tetragonal TiCu3Zn4 [#123] was studied in HISS, where its D(E) averaged from about 0.4 eV below to about 0.4 eV above EF equals 0.381 states/eV per atom. Within DFT (PBEsol), a neutral titanium antisite on the copper site (TiCu) in rhombohedral Ti2CuAl3 [#166] (48 atoms/cell) is found to have a D(E) averaged from about 0.4 eV below to about 0.4 eV above EF of 0.880 states/eV per atom. Within MGGAC, a tungsten-for-titanium substitution (WTi) (4-fold site) in monoclinic ZrTi2NiSi4 [#6] (W doping level: 25%) is found to have a D(E) averaged from about 0.4 eV below to about 0.4 eV above EF of 0.475 states/eV per atom. Within r²SCAN+SOC, an osmium-for-ruthenium substitution (OsRu) in trigonal Ta2Ru [#164] (1 out of 12) is found to have a D(E) averaged from about 0.4 eV below to about 0.4 eV above EF of 0.426 states/eV per atom. CsCl-type ruthenium monoaluminide was studied in BEEF-vdW, where its D(E) averaged from about 0.4 eV below to about 0.4 eV above EF equals 0.775 states/eV per atom. monoclinic Cs2Cu2CrTe4 [#12] was studied in HSE12s, where its D(E) averaged from about 0.4 eV below to about 0.4 eV above EF equals 0.294 states/eV per atom, its electron spin polarization in an energy window around EF equals 14.81 % and its maximum local spin moment equals 3.576 Bohr magnetons. A lead-for-aluminum substitution (PbAl) (next to 8 Al, 2 Mo and 2 Nb) in orthorhombic TaNbMoAl9 [#42] (1 out of 27) was studied in r²SCAN+SOC, where its D(E) averaged from about 0.4 eV below to about 0.4 eV above EF equals 0.337 states/eV per atom. Within r2SCAN meta-GGA, ZrTa2NbN4 [P-6m2] is found to have a D(E) averaged from about 0.4 eV below to about 0.4 eV above EF of 0.243 states/eV per atom. A sulfur-for-nitrogen substitution (SN) (next to 1 Hf, 3 Nb and 2 Zr) in triclinic HfZrNb2N4 [#2] (1 out of 16) was studied in HSE06 hybrid DFT, where its D(E) averaged from about 0.4 eV below to about 0.4 eV above EF equals 0.172 states/eV per atom. Hf substituting for Ti in TiCoSi [P-62m] (1 in 9) was studied in BLYP (remark: doubtful: the average over energy may be far from the value at the Fermi level itself, and can even change the other way), where its D(E) averaged from about 0.4 eV below to about 0.4 eV above EF equals 0.706 states/eV per atom. P substituting for Sb in BaAuSbSe3 [P21/m] (1 in 4) was studied in r²SCAN+SOC, where its D(E) averaged from about 0.4 eV below to about 0.4 eV above EF equals 0.104 states/eV per atom. NbCr4Ga [F-43m] was studied in HSE06 hybrid DFT, where its D(E) averaged from about 0.4 eV below to about 0.4 eV above EF equals 0.361 states/eV per atom. Within TASK, O substituting for B in Cr2B [I4/mcm] (25% O) is found to have a D(E) averaged from about 0.4 eV below to about 0.4 eV above EF of 0.792 states/eV per atom. Zn3GaAl12 [P4/mmm] was studied in EV93, where its D(E) averaged from about 0.4 eV below to about 0.4 eV above EF equals 0.387 states/eV per atom. cubic Sr3Ni4Ge4 [#217] was studied in DFT (PBEsol), where its D(E) averaged from about 0.4 eV below to about 0.4 eV above EF equals 0.608 states/eV per atom. A tantalum-for-titanium substitution (TaTi) (site 1 of 2) in orthorhombic Ti2MoC3 [#62] (1 out of 16) was studied in vdW-DF3-opt2, where its D(E) averaged from about 0.4 eV below to about 0.4 eV above EF equals 0.349 states/eV per atom. Fe4Pt2Pd [I4mm] was studied in DFT (PBEsol), where its D(E) averaged from about 0.4 eV below to about 0.4 eV above EF equals 1.030 states/eV per atom, its electron spin polarization in an energy window around EF equals -5.40 % and its maximum local spin moment equals 2.809 Bohr magnetons. Within DFT (PBEsol), hexagonal Rh2Al5 [#194] is found to have a D(E) averaged from about 0.4 eV below to about 0.4 eV above EF of 0.177 states/eV per atom. Within vdW-DF3-opt2, La substituting for Sr (next to 6 Ba and 8 Sr) in Ba3Sr4 [I4/mmm] (1 in 20) is found to have a D(E) averaged from about 0.4 eV below to about 0.4 eV above EF of 1.505 states/eV per atom. A neutral V vacancy (site 2 of 3) in ZrV3Mo2N6 [P3m1] (48-atom cell) was studied in r2SCAN meta-GGA, where its D(E) averaged from about 0.4 eV below to about 0.4 eV above EF equals 0.510 states/eV per atom. Within BEEF-vdW, a neutral palladium antisite on the aluminum site (PdAl) in hexagonal LaPd2Al3 [#191] (36 atoms/cell) is found to have a D(E) averaged from about 0.4 eV below to about 0.4 eV above EF of 0.522 states/eV per atom. Within r2SCAN meta-GGA, Sc9In3O2 [P-3m1] is found to have a D(E) averaged from about 0.4 eV below to about 0.4 eV above EF of 0.887 states/eV per atom. Within r2SCAN meta-GGA, a neutral carbon interstitial (C_i) in rhombohedral HfAs [#160] (28 atoms/cell) is found to have a D(E) averaged from about 0.4 eV below to about 0.4 eV above EF of 0.271 states/eV per atom. Within DFT (PBEsol), tetragonal La2Ir3PdAl4 [#115] is found to have a D(E) averaged from about 0.4 eV below to about 0.4 eV above EF of 0.640 states/eV per atom. Ti substituting for Y in ThSi2-type YSi2 [I41/amd] (1 in 10) was studied in HSE12s, where its D(E) averaged from about 0.4 eV below to about 0.4 eV above EF equals 0.368 states/eV per atom. Within r2SCAN meta-GGA, Ag7Al3 [Pm] (remark: doubtful) is found to have a D(E) averaged from about 0.4 eV below to about 0.4 eV above EF of 0.238 states/eV per atom. tetragonal TaW2Co12 [#87] was studied in r2SCAN meta-GGA, where its D(E) averaged from about 0.4 eV below to about 0.4 eV above EF equals 0.844 states/eV per atom, its electron spin polarization in an energy window around EF equals -57.17 % and its maximum local spin moment equals 1.487 Bohr magnetons. Within r2SCAN meta-GGA, tetragonal Ag4CuAuN2Te8 [#81] is found to have a D(E) averaged from about 0.4 eV below to about 0.4 eV above EF of 0.472 states/eV per atom. An antimony-for-bismuth substitution (SbBi) (3-fold site) in rhombohedral Bi4As3 [#166] (1 out of 16) was studied in DFT-LDA (remark: doubtful: it relaxed to a cell whose proportions differ from the given one's by over 8%), where its D(E) averaged from about 0.4 eV below to about 0.4 eV above EF equals 0.498 states/eV per atom. A neutral selenium antisite on the silicon site (SeSi) in rhombohedral Y8Si3Te3Se [#166] (30 atoms/cell) was studied in DFT-LDA, where its D(E) averaged from about 0.4 eV below to about 0.4 eV above EF equals 0.437 states/eV per atom. tetragonal Mg2Rh9Zn [#123] was studied in HISS, where its D(E) averaged from about 0.4 eV below to about 0.4 eV above EF equals 0.578 states/eV per atom. A gallium-for-silicon substitution (GaSi) (next to 3 Ge, 3 Mo, 2 Si and 1 Ta) in monoclinic TaMo3Ge4Si4 [#6] (Ga doping level: 25%) was studied in OFR2, where its D(E) averaged from about 0.4 eV below to about 0.4 eV above EF equals 0.399 states/eV per atom.